Computed values

Within LAK, Pd6BC (space group P312) (remark: doubtful: it includes the strain energy of another functional's geometry) is found to have an energy of mixing ΔE_mix (reference states: Pd3B and Pd3C, both in space group P6322) of 0.037 meV per atom.